1. Sr2YNpO6 (P21/c): r²SCAN volume 15 Å³/atom
2. hexagonal Mn₂InC (P6₃/mmc): r²SCAN states at the Fermi level 0.27 per eV per atom
3. monoclinic YSn₃S₆ (P2₁/m): r²SCAN bulk modulus 34 GPa
4. orthorhombic Ca₂InN (Cmcm): r²SCAN mean interband ε2 from 800 to 2500 nm 19
5. triclinic CuBr₃ (P1̄): r²SCAN+rVV10 energy of formation -0.3 eV/atom
6. triclinic TbMoO₄Br (P1̄): r²SCAN elastic constant (C24) 2.5 GPa, elastic constant (C25) -0.1 GPa, elastic constant (C26) 1.8 GPa, elastic constant (C34) 8.3 GPa, elastic constant (C35) 5.8 GPa, elastic constant (C36) -4.6 GPa
7. YPtGa4 (Cmcm): r²SCAN shear modulus 44.9 GPa, Young's modulus 117 GPa, Poisson ratio 0.31, density 8.60 g/cm³, hydrostatic bulk modulus 101 GPa, universal anisotropy index 0.58
8. triclinic C₁₆H₁₁NO₂ (P1̄): r²SCAN+rVV10 bulk modulus 18 GPa
9. tetragonal MgIr₄B₄ (P4₂/n): r²SCAN mean Bader charge (Mg) 1.67 e, mean Bader charge (Ir) -0.57 e, mean Bader charge (B) 0.16 e
10. monoclinic Sr₂HoOsO₆ (C2/m): r²SCAN distance to the next valence band of its spin 0.22 eV
11. monoclinic Zr₂SeS₃ (C2/m): r²SCAN+rVV10 shifted to the HSE06 gap refractive index at 589 nm (perpendicular to the bc plane) 3.02, refractive index at 589 nm (along c) 4.12, refractive index at 589 nm (along b) 4.25
12. hexagonal Ba₅In₂Al₃Sn (P6̄m2): r²SCAN states at the Fermi level per eV per atom of its element (Ba 5d) 0.29, states at the Fermi level per eV per atom of its element (In 5s) 0.028, states at the Fermi level per eV per atom of its element (In 5p) 0.50, states at the Fermi level per eV per atom of its element (Al 3p) 0.27, states at the Fermi level per eV per atom of its element (Sn 5s) 0.005, states at the Fermi level per eV per atom of its element (Sn 5p) 0.38
13. monoclinic Rb₂Cu₂MnTe₄ (C2/m): r²SCAN+rVV10 nearest neighbours (Cu–Te) 2.53 Å, nearest neighbours (Cu–Mn) 2.74 Å, nearest neighbours (Rb–Te) 3.65 Å
14. HfZrMnIr (F-43m): r²SCAN absorption of a small sphere in water (400 to 700 nm) 8.6 μm²/μm³, absorption of a small sphere in water (700 to 1350 nm) 3.7 μm²/μm³
15. Ca3Cu2Ga9 (Immm): r²SCAN permittivity at 633 nm (ε1) -6.5, permittivity at 633 nm (ε2) 29
16. tetragonal ZrTiFe₂ (P4/mmm): r²SCAN log moment slope with log volume 2.57, hydrostatic bulk modulus 97.5 GPa